PBE0 predicts that Pb2Sn2SeTe3 (Cm) (remark: doubtful) has a theoretical E_g of 1.1 eV. DFT (PBEsol) predicts that the (010) surface plane of VSc2C2 (C2/c) (19.3 Å thin film) has a theoretical E_g of 0.0 eV. AM05 predicts that TiGeO4 (P2_1/c) has a theoretical E_g of 1.4 eV. HSE06 hybrid DFT gives ZnMgSe2 (Cmmm) a theoretical E_g of 2.9 eV. B1WC gives Ga3InAsPSb2 (I2_12_12_1) a theoretical E_g of 0.6 eV. DFT (PBEsol) predicts that the (100) surface plane of TiHf4C5 (I4/m) (3.6 Å thin film) has a theoretical E_g of 0.0 eV. DFT (PBEsol) predicts that the (100) surface plane of Co4CaAs2 (P4_2/mnm) (14.4 Å thin film) has a theoretical E_g of 0.0 eV. HSE06 hybrid DFT predicts that the (110) surface plane of L10 RhV (3.8 Å thin film) has a theoretical E_g of 0.0 eV. HSEsol+SOC gives the (11-20) surface plane of TaLaSi3 (P6_3/mmc) (6.2 Å thin film) a theoretical E_g of 0.0 eV. HSE06 hybrid DFT predicts that the (010) surface of Sn6AsTe3S2 (C2/m) (19.1 Å film) has a theoretical E_g of 0.0 eV. HSEsol gives the (010) surface plane of Y6P5As (C2/m) (11.9 Å thin film) a theoretical E_g of 0.0 eV. r2SCAN meta-GGA predicts that HgCdSe2 (C2/c) has a theoretical E_g of 1.2 eV. HSE12s gives the (10-11) surface of NiCu2 (P-3m1) (10.2 Å film) a theoretical E_g of 0.0 eV. HSEsol predicts that the (110) surface of AmP (Fm-3m) (10.0 Å film) has a theoretical E_g of 0.0 eV. HSE06 hybrid DFT gives TiVO4 (Pmc21) a theoretical E_g of 2.1 eV. r²SCAN+SOC gives the (10-11) surface plane of TaKO3 (R-3) (13.6 Å thin film) a theoretical E_g of 4.9 eV. Measurements on bulk TaKO3 (Pm-3m) find a band gap of 3.4 eV.